DFT results

| crystal | symmetry | theory | remark | result |
|---|---|---|---|---|
| NaGe$_{30}$MoTe$_8$Se$_{24}$ | R3m, rhombohedral | r2SCAN+rVV10 | the magnetic order is undecided | magnetic moment 0.05 Bohr magnetons per atom |
| Be$_3$SiPS$_2$Cl$_3$ | I2$_1$2$_1$2$_1$, orthorhombic | hybrid DFT (HSE06) | - | computed energy gap 3.84 eV |